rev-vdW-DF2//r2SCAN+rVV10 run on α-AlF3(01-12) at its sixfold site, reaction Al(acac)* + F* + Hacac(g) → Al(acac)2* + HF(g) at a top Al atom (originally bonded to 6 F), 1.92 nm² cell (remark: not checked against measurements; a state may be metastable) finished: reaction energy of ligand uptake = 0.11 eV
TASK on r2SCAN geometries run on heavily N-doped Si3Ge (P-4m2) with 0.694% substitution on the Si sublattice (2.5×10²⁰ cm⁻³), ordered alloy, periodic array of neutral dopants, site beside 4 Si, at the undoped r2SCAN lattice, site symmetry m, no spin-orbit coupling (remark: not checked against measurements) finished: total magnetization per dopant atom = 1 μB, spin magnetic moment at the N site = 0.05 μB, magnetic moment on the atoms neighboring N = 0.28 μB
HSE run on silicon vacancy close to the interface between a SiO2 overlayer and 4H-SiC(1-100), 0.2 Å into the 4H-SiC from interface 2, at a site bonded to 3 C + 1 O (remark: one site in one model; a broken-symmetry spin state; this method missed its lab check) finished: isotropic C-13 hyperfine coupling of the atom with the most spin at charge state -1 = 124.0 MHz
PBEsol on HSE06 geometries run on alpha-Al2O3 (R-3c, No. 167), Si_Al–Zr_Al, charge -1, spin 1/2, about C1 symmetry, nucleus: Al with 6 O at 1.73 to 2.03 Å, 2.89 Å from the atom with the most spin (remark: this charge is never the stable one) finished: ²⁷Al quadrupolar coupling constant = -10.3 MHz, N↑ − N↓ in the atom's Voronoi cell = 0.007 electrons
r²SCAN run on GaAs (space group F-43m) doped with 3.4×10²⁰ cm⁻³ Pb occupying 1.56% of the Ga sublattice, periodic array of neutral dopants, at the undoped r2SCAN lattice, no spin-orbit coupling (remark: not checked against measurements; its carriers are neither clearly free nor bound) finished: doped-to-undoped conduction band velocity ratio at the filling level for one electron per dopant, corrected for supercell band folding = 0.97, retained spectral weight (unfolded conduction band, at the level for 1 electron/dopant) = 81 %, Pb contribution to the conduction band at the energy reached by filling it with one electron per dopant = 0.9 %, contribution of the replaced host atom to the conduction band before doping, at the Fermi level for one electron per dopant = 0.9 %
r²SCAN run on partially Br-substituted H–Si(111), one H per top Si atom before 5.2 H→Br exchanges per nm², one impact of a neutral 25 eV Ar atom, incident along the normal, on a line that passes 0.73 Å from Br 2.2 Å above the top and 0.72 Å from Si at the top, slab at 0 K (remark: not checked against measurements; one trajectory, not a mean) finished: net impact-induced energy change after slab relaxation, counting departed species at rest and taking the unimpacted slab plus free projectile as zero = 4.48 eV
PBEsol on r2SCAN geometries run on Ni2Si (Pnma, No. 62), vacancy-mediated Ta diffusion, on Ni's site, paired with a vacancy of Ni, axes b < a < c (remark: not checked against measurements; activation energies built on it missed their lab check) finished: energy barrier for migration parallel to [010] = 1.78 eV, upper-bound activation energy for migration in three dimensions = 2.09 eV, peak energy of the highest impurity–vacancy exchange step, measured from the most strongly bound impurity–vacancy pair = 1.40 eV
harmonic transition-state theory on r2SCAN+rVV10//rev-vdW-DF2 run on reaction Ir(C2H4)2(Cp)* → Ir(cyclo[CCHCHCHCH])(C2H4)2* + H* on Ir(211) precovered with 1.6 (Cp) per nm², 1.82 nm² cell (remark: the same calculation in rev-vdW-DF2 missed its lab check on clean surfaces' barriers; an adsorbate's ring lies on the surface, and has nearly left its metal; may be too fast, as any rise to the separated fragments isn't counted) finished: base-10 logarithm of the forward reaction rate constant in s⁻¹ at 200 °C = 11.2, base-10 logarithm of the forward reaction rate constant in s⁻¹ at 300 °C = 11.6, base-10 logarithm of the forward reaction rate constant in s⁻¹ at 400 °C = 11.8
ωB97M-V//PBE0-D3(BJ) run on gas-phase reaction TaCl4(NHtBu) → TaCl4(NH2) + Me2C=CH2 (remark: not checked against measurements) finished: Gibbs free energy change of the reaction at 298 K and 1 bar = 8 kJ/mol, Gibbs free energy change of the reaction at 500 K and 1 bar = -30 kJ/mol
r2SCAN-D4/SMD//B3LYP-D4 with 12 explicit outer waters run on acid dissociation [Y(NO3)(H2O)7]²⁺ ⇌ [Y(NO3)(OH)(H2O)5]⁺ + H2O + H⁺ in water, ligand, in any protonation state: nitrate (remark: the same calculation in ωB97M-V/SMD missed its lab check; the method's mean absolute error on like measurements is 2.6 log units) finished: dissociation constant (pKa, 25 °C) = 5.3
rev-vdW-DF2 run on F atom transfer from adsorbed AlH2F to the Al-terminated NiAl(100) surface, leaving AlH2* finished: length of the breaking Al-F bond in the transition state = 3.10 Å, abs(ν_imag) at the TS, rigid slab = 116 1/cm, net atomic Bader charges summed over the adsorbate in the transition state = -1.84 e, zero-point energy contribution to the forward activation barrier = -0.03 eV
r2SCAN molecular dynamics run on reconstructed clean β-Si3N4(0001), one impact of a neutral 15 eV Ar atom, incident along the normal, aimed at a point 0.1 Å from the middle of the widest gap between the top atoms, on a line that passes 0.24 Å from N 1.7 Å below the top and 1.54 Å from Si 1.9 Å below the top, slab at 0 K (remark: not checked against measurements; one trajectory, not a mean) finished: kinetic energy of the scattered Ar = 4.22 eV, retained energy fraction of reflected Ar = 28.1 %, exit angle of the scattered Ar from the surface normal = 20 deg, scattering angle of reflected Ar relative to the incident direction = 160 deg
GGA-PBEsol run on tetragonal (P42/nmc) Hf0.5Zr0.5O2 co-doped with Ga on 3.12% and Sc on 3.12% of the cation sites, with compensating vacancies on 1.56% of the O sites, stress-free, one quasi-random Hf15Zr15GaScO63 cell (remark: the same calculation in r2SCAN+rVV10 missed its lab check; the tetragonal cell is distorted, and is tetragonal only on average) finished: mean static k value at fixed strain = 40.5, lowest principal clamped static permittivity ε^S = 21.0, intermediate principal low-frequency dielectric constant at constant strain, ionic plus electronic = 42.8, largest principal static dielectric constant at fixed strain = 57.6
harmonic transition-state theory on rev-vdW-DF2 run on the reaction Al(CH3)2Cl* → Al(CH3)Cl* + CH3* on Al/Rh-terminated RhAl(110) precovered with 7.9 CH3 per nm², 1.01 nm² cell (remark: this method missed its lab check on clean surfaces' barriers; may be too fast, as any rise to the separated fragments isn't counted) finished: base-10 logarithm of the forward reaction rate constant in s⁻¹ at 200 °C = -16.7, base-10 logarithm of the forward reaction rate constant in s⁻¹ at 300 °C = -12.1, base-10 logarithm of the forward reaction rate constant in s⁻¹ at 400 °C = -8.8, common logarithm of the reaction probability per surface collision from the gas phase at 300 °C, layer blocking not included = -24.7
ωB97M-V//r2SCAN+rVV10 run on (10-10)-oriented LaCl3 surface, reaction La(Me2amd)2* + Cl* + H(Me2amd)(g) → La(Me2amd)3* + HCl(g) (Me2amd = N,N'-dimethylacetamidinate) at a top La atom (originally bonded to 8 Cl), 1.96 nm² cell (remark: not checked against measurements; a state may be metastable) finished: reaction energy of ligand uptake = 1.34 eV
DD-PBE0 on HSE06 geometries run on HfO4Zr (Pc, No. 7), N_O–Y_Hf, polar orthorhombic phase, Hf and Zr in alternate (001) planes, charge +3, spin 1/2, on the O site with 2 Hf and 1 Zr at a mean 2.11 Å, about C1 symmetry finished: combined contribution of all hafnium atoms to the net spin magnetisation = 0.01 electrons, combined contribution of all nitrogen atoms to the net spin magnetisation = 0.54 electrons, combined contribution of all oxygen atoms to the net spin magnetisation = 0.42 electrons, combined contribution of all yttrium atoms to the net spin magnetisation = 0.02 electrons, combined contribution of all zirconium atoms to the net spin magnetisation = 0.02 electrons
PBEsol at r2SCAN's lattice run on diamond (C), N_C–Si_C, charge -1, Cs symmetry finished: average distance between the defect N atom and 2 neighboring C atoms = 1.380 Å, Si–N bond length at the defect = 1.628 Å
r2SCAN+rVV10 run on NH2 on the (101) surface of α-cristobalite SiO2 carrying 4.9 OCH3 groups per nm², coverage 0.61 per nm², intact (remark: at best metastable, as a reacted form is lower in r2SCAN+rVV10) finished: shortest hydrogen bond donated by the adsorbate's N-H group, H···O distance = 2.19 Å, largest Δd(N-H) on adsorption = 0.002 Å
optB86b-vdW on r2SCAN geometries run on Ru2Al3 (I4/mmm), In migration by the vacancy mechanism, on Al's site, paired with a vacancy of Al (remark: the same calculation in r2SCAN missed its lab check; an upper bound) finished: activation energy of diffusion at a fixed vacancy concentration = 1.06 eV
GGA-PBEsol run on (In + Mo)-doped rutile TiO2 (16-f.u. cell, Ti sites substituted with 2 In and 1 Mo), lowest arrangement found, stress-free, space group P1, the ideal rutile cell's axes a ≤ b, single domain at 0 K and fixed strain (remark: the same calculation in r2SCAN+rVV10 missed its lab check; the rutile cell can't hold a distortion that may lower it; undoped rutile TiO2 comes out much too soft) finished: mean static relative permittivity = 131, a-axis static dielectric constant = 89.6, εb(0) = 90.5, static εr along c = 214
HSE run on zinc-blende GaAs (F-43m), Be migration by the interstitial mechanism, path: the lowest for long-range travel, charge +2 (remark: the same calculation in r2SCAN missed its lab check) finished: migration volume (positive if pressure raises the barrier) = -0.8 Å³, biaxial strain sensitivity of the activation energy for migration, (001) plane, tension positive, signed minimum over orientations = -4 meV/%, strain derivative of the migration barrier for biaxial strain in the (001) plane (tensile positive), maximum over orientations = 8 meV/%, lowest (signed) strain coefficient of the migration energy among orientations, under uniaxial tension along [110] = -20 meV/%, maximum strain derivative of the migration barrier over orientations, uniaxial stress along [110] (tensile strain positive) = 18 meV/%
DD-PBE0 on HSE06 geometries run on 2H-AlN, Mn_Al center, charge -1, spin 5/2, about C3v symmetry, nucleus: Mn with 4 N at 2.06 to 2.08 Å, part of the defect and with the most spin (remark: not checked against measurements) finished: ⁵⁵Mn quadrupole coupling constant CQ = 5.98 MHz
HSE run on c-In2O3, Ga_In–W_In, in its lowest form at each charge (remark: not checked against measurements) finished: lower bound over defect orientations of the formation energy change per unit tensile biaxial strain in the (001) plane, charge +3, Fermi level at VBM = 61 meV/%, (dE_f/dε_∥)_max over orientations, (001) biaxial strain, tension positive, q = +3, EF = E_VBM = 88 meV/%, strain sensitivity of the defect formation energy under [110] uniaxial tensile stress, signed minimum over orientations (q = +3, Fermi level at VBM) = 14 meV/%, max ∂E_form/∂ε for [110] uniaxial stress, tension positive, maximum taken over orientations, charge state q = +3, εF = VBM = 33 meV/%
DD-RSH-CAM run on Zn4SeS3 (P-43m), K on Zn's site, an ordered alloy (remark: a lower state may be missing; a charge may not be stable; this method missed its lab check) finished: (+1/0) CTL above the VBM = 0.79 eV, (+1/0) CTL below the CBM = 2.92 eV, (0/-1) CTL above the VBM = 0.85 eV, (0/-1) CTL below the CBM = 2.86 eV